Computed values

Compound	Space group	Case	Theory	Remark	Result
organosilicate glass (SiCOH) with one methyl group to three Si (modelled as Si30C10O55H30)	-	reaction Si-O + H2S → Si-SH + H-O of one molecule with one Si-O bond, at one 1.62 Å bond picked as typical, with the attacked Si bonded to 4 O, and the leaving O to 2 Si at an angle of 137° to the bond	PBE0-D3(BJ) on r2SCAN+rVV10 geometries	the same calculation in r2SCAN+rVV10 missed its lab check on reaction energies; the glass is a bond-switching model; the attacked bond doesn't fully break	energy of reaction from the separated gas molecule and glass, negative when energetically favored 1.42 eV
diamond cubic silicon	Fd-3m	substitutional gold impurity neighboring a substitutional tin impurity, charge 0, spin 1/2, about Cs symmetry, nucleus: Si with 3 Si at 2.32 to 2.36 Å and 1 Au at 2.36 Å, 4.13 Å from the atom with the most spin	HSE06	rough, as it's sensitive to the k-mesh; the isotropic part lacks core polarization	smallest-magnitude principal value of the ²⁹Si hyperfine tensor 25.1 MHz; ²⁹Si A-tensor principal component of second-largest magnitude 25.8 MHz; ²⁹Si principal hyperfine coupling constant of largest magnitude 33.9 MHz